DFT results

According to r²SCAN, RuRhInSn in Pmmm has a mean Bader charge (Ru) of -0.61 e, a mean Bader charge (Rh) of -0.71 e, a mean Bader charge (In) of 0.70 e and a mean Bader charge (Sn) of 0.63 e.

At the r²SCAN level, La₅Ag₂Ga₂ in Cmce shows a mean Bader charge (La) of 1.20 e, a mean Bader charge (Ag) of -1.48 e and a mean Bader charge (Ga) of -1.51 e.